First-principles data

formula, case, functional, remark, result
I(ads) on Ir(111) predosed with I to 4.8 atoms per nm², 1.03 nm² cell, rev-vdW-DF2, this method missed its lab check on clean surfaces, "adsorption energy, with more negative values meaning stronger binding -2.37 eV; change in E_ads with respect to the pristine surface (positive = less strongly bound) 0.76 eV"
MoOCl4 adsorbed on Si-terminated Mo3Si(110) precovered with 8.9 Si per nm², 1.35 nm² cell, rev-vdW-DF2, this method missed its lab check on clean surfaces; an adsorbed state may be short-lived; it may split as it lands, "adsorption energy, with more negative values meaning stronger binding -2.00 eV"
adsorbed AlHCl2 on the Al/Cu-terminated (001) facet of the η2 phase of CuAl (lattice parameters a > c > b), -, RPBE//rev-vdW-DF2, the same calculation in rev-vdW-DF2 missed its lab check, "adsorption energy, with more negative values meaning stronger binding -1.30 eV; formation energy, ΔE_form, using solid Al, HCl gas and H2 gas as references -2.93 eV"
BF3* on rutile SnO2(110) fluorinated with 4.7 on-top and 4.7 bridging F per nm², "coverage 0.78 per nm², intact", r²SCAN+rVV10, not checked against measurements; depends on the slab's thickness, E_ad (negative values indicate attraction to the surface) -0.45 eV
Ti(OiPr)4 adsorbed on bare GaN(10-10), "coverage 0.55 per nm², intact", r²SCAN+rVV10, not checked against measurements, E_ad (negative values indicate attraction to the surface) -4.30 eV
TaI5 adsorbed on Al-terminated Al3Ta(110) precovered with 17.2 Al per nm², 1.4 nm² cell, optB88-vdW//rev-vdW-DF2, the same calculation in rev-vdW-DF2 missed its lab check on clean surfaces; the surface itself rearranges, "adsorption energy, with more negative values meaning stronger binding -2.34 eV"
NO on the Si0.5Ge0.5(100) surface bearing OH on Si and H on Ge of every dimer in the alternate-side configuration, "coverage 0.82 per nm², intact", HSE06-D3//r²SCAN+rVV10, "not checked against measurements; one random arrangement of the alloy; at best metastable, as a reacted form is lower in r2SCAN+rVV10", E_ad (negative values indicate attraction to the surface) -0.11 eV
CF2 adsorption complex on clean Ag(111), "coverage 0.87 per nm², intact", r²SCAN+rVV10, this method missed its lab check, E_ad (negative values indicate attraction to the surface) -1.00 eV
NO adsorption complex on an isolated two-dimensional WSe2 single layer, "coverage 0.66 per nm², intact", r²SCAN+rVV10, not checked against measurements, E_ad (negative values indicate attraction to the surface) -0.14 eV
Ru(dmpd)2 adsorbed on Ru(0001) precovered with 5.0 H per nm², "1.59 nm² cell, dmpd: 2,4-dimethylpentadienyl", rev-vdW-DF2, this method missed its lab check on clean surfaces; the search may have missed a lower arrangement of the layer, "adsorption energy, with more negative values meaning stronger binding -1.33 eV; change in E_ads with respect to the pristine surface (positive = less strongly bound) 0.12 eV"
"CO* on Si-terminated RhSi(011) (MnP prototype, b < a < c) at a preadsorbed Cl coverage of 2.5 nm⁻²", 1.58 nm² cell, optB88-vdW//rev-vdW-DF2, the same calculation in rev-vdW-DF2 missed its lab check on clean surfaces, "adsorption energy, with more negative values meaning stronger binding -1.30 eV; change in E_ads with respect to the pristine surface (positive = less strongly bound) -0.06 eV"
"GaMe3 adsorbed on Si(100)-(2×1), with one Br on each dimer atom", "coverage 0.85 per nm², intact", rev-vdW-DF2//r²SCAN+rVV10, "not checked against measurements; at best metastable, as a reacted form is lower in r2SCAN+rVV10", E_ad (negative values indicate attraction to the surface) -0.36 eV
C6H6 adsorbed on Si-terminated tetragonal WSi2(112) precovered with 14.5 Si per nm², 1.24 nm² cell, rev-vdW-DF2, this method missed its lab check on clean surfaces; the layer rearranges into a lower form than its reference; an adsorbed state may be short-lived; the search may have missed a lower arrangement of the layer, "adsorption energy, with more negative values meaning stronger binding -0.93 eV; change in E_ads with respect to the pristine surface (positive = less strongly bound) 0.07 eV"
"HCOOH on the chlorinated monoclinic HfO2 (-111) surface (Cl: 2.3 terminal, 6.9 bridging per nm²)", "coverage 0.76 per nm², intact", r²SCAN+rVV10, not checked against measurements, E_ad (negative values indicate attraction to the surface) -0.51 eV
MoO2Cl2 adsorbed on the unterminated zinc blende ZnS(110) surface, "coverage 0.82 per nm², intact", HSE06-D3//r²SCAN+rVV10, the same calculation in r2SCAN+rVV10 missed its lab check, E_ad (negative values indicate attraction to the surface) -1.33 eV
Si3H8 adsorbed on Si-terminated TaSi2(10-12) precovered with 3.9 N(CH3)2 per nm², 1.53 nm² cell, RPBE//rev-vdW-DF2, the same calculation in rev-vdW-DF2 missed its lab check on clean surfaces; an adsorbed state may be short-lived; it may split as it lands, "adsorption energy, with more negative values meaning stronger binding 0.40 eV"
Nb(CH3)3Cl2/Si-terminated NbSi2(10-12) with an Nb precoverage of 16.9 nm⁻², 1.53 nm² cell, optB88-vdW//rev-vdW-DF2, the same calculation in rev-vdW-DF2 missed its lab check on clean surfaces; the surface itself rearranges; the layer rearranges into a lower form than its reference; an adsorbed state may be short-lived; it may split as it lands; the layer is metastable, "adsorption energy, with more negative values meaning stronger binding -4.93 eV; change in E_ads with respect to the pristine surface (positive = less strongly bound) -3.36 eV"
Ni(PF3)4* on Al/Ni-terminated NiAl(110) precovered with 1.8 PF3/nm², 1.64 nm² cell, optB88-vdW//rev-vdW-DF2, the same calculation in rev-vdW-DF2 missed its lab check on clean surfaces, "adsorption energy, with more negative values meaning stronger binding -0.82 eV; change in E_ads with respect to the pristine surface (positive = less strongly bound) -0.19 eV"
HCHO adsorbed on Mo(110) precovered with 2.7 CH2CHCH2 per nm², 1.12 nm² cell, r²SCAN+rVV10//rev-vdW-DF2, the same calculation in rev-vdW-DF2 missed its lab check on clean surfaces, "adsorption energy, with more negative values meaning stronger binding -2.49 eV; change in E_ads with respect to the pristine surface (positive = less strongly bound) 0.19 eV"
Al(CH3)2Cl adsorbed on Al/Co-terminated CoAl(110) precovered with 6.6 CO per nm², 0.91 nm² cell, optB88-vdW//rev-vdW-DF2, the same calculation in rev-vdW-DF2 missed its lab check on clean surfaces, "adsorption energy, with more negative values meaning stronger binding -1.16 eV"
"HBr adsorbed on fluorinated bixbyite In2O3(111), with 10.1 F per nm²", "coverage 0.56 per nm², intact", rev-vdW-DF2//r²SCAN+rVV10, "not checked against measurements; one of several forms of this termination; at best metastable, as a reacted form is lower in r2SCAN+rVV10", E_ad (negative values indicate attraction to the surface) -0.48 eV
cyclo[CH2CH2CH2CHCH] adsorbed on Al-terminated D023-ZrAl3(110), -, RPBE//rev-vdW-DF2, the same calculation in rev-vdW-DF2 missed its lab check, "adsorption energy, with more negative values meaning stronger binding -0.20 eV; formation energy (reference species: CH4(g), H2(g)) 5.17 eV"
"Hf(NMe2)4 adsorbed on AlN(0001), with OH on three in four of the top Al atoms and H2O on the rest", "coverage 1.00 per nm², intact", ωB97M-V//r²SCAN+rVV10, "not checked against measurements; the slab has an unscreened polarization field; the surface is metastable, as it has a lower form; at best metastable, as a reacted form is lower in r2SCAN+rVV10", E_ad (negative values indicate attraction to the surface) -1.18 eV
N2 on hydroxylated wz-ZnO(0001) with 5.6 nm⁻² bridging OH, "coverage 0.92 per nm², intact", rev-vdW-DF2//r²SCAN+rVV10, not checked against measurements; the slab has an unscreened polarization field, E_ad (negative values indicate attraction to the surface) -0.11 eV
O2 adsorbed on fluorinated MgO(111) with 13.1 bridging F per nm², "coverage 1.09 per nm², intact", RPBE-D3//r²SCAN+rVV10, not checked against measurements, E_ad (negative values indicate attraction to the surface) -0.09 eV
"aniline adsorbed on bare Ge(111), with adatoms and rest atoms (2×2)", "coverage 0.60 per nm², intact", rev-vdW-DF2//r²SCAN+rVV10, the same calculation in r2SCAN+rVV10 missed its lab check; a bond of the surface opens, E_ad (negative values indicate attraction to the surface) -0.67 eV
"MoO2Cl2 adsorbed on Cu(100), with half a layer of Cl in fourfold hollows (c(2×2))", "coverage 0.99 per nm², intact", rev-vdW-DF2, not checked against measurements, E_ad (negative values indicate attraction to the surface) -0.35 eV
"acetic acid adsorbed on hydroxylated monoclinic ZrO2(001), with 7.5 bridging OH per nm²", "coverage 0.93 per nm², intact", RPBE-D3//r²SCAN+rVV10, "not checked against measurements; at best metastable, as a reacted form is lower in r2SCAN+rVV10", E_ad (negative values indicate attraction to the surface) -1.01 eV
MoCl5 adsorbed on Si-terminated tetragonal MoSi2(112) precovered with 6.5 CH3 per nm², 1.24 nm² cell, optB88-vdW//rev-vdW-DF2, "the same calculation in rev-vdW-DF2 missed its lab check on clean surfaces; the surface itself rearranges; includes a transfer of charge that depends on the cell, and is probably overstated; it may split as it lands; the layer has a lower arrangement that the search missed; may include a further rebuilding of the surface", "adsorption energy, with more negative values meaning stronger binding -1.44 eV"
PH3 adsorbed on low-cristobalite SiO2(101) with a surface Cl density of 4.9 nm⁻², "coverage 0.61 per nm², intact", RPBE-D3//r²SCAN+rVV10, not checked against measurements, E_ad (negative values indicate attraction to the surface) -0.18 eV
SiH2Cl2 adsorbed on the β-Si3N4(0001) surface bearing 6.0 Cl and 6.0 NH groups per nm², "coverage 0.67 per nm², intact", RPBE-D3//r²SCAN+rVV10, not checked against measurements, E_ad (negative values indicate attraction to the surface) -0.23 eV
EtSH adsorbed on bare 4H-SiC(11-20), "coverage 0.93 per nm², intact", HSE06-D3//r²SCAN+rVV10, "the same calculation in r2SCAN+rVV10 missed its lab check; at best metastable, as a reacted form is lower in r2SCAN+rVV10", E_ad (negative values indicate attraction to the surface) -1.70 eV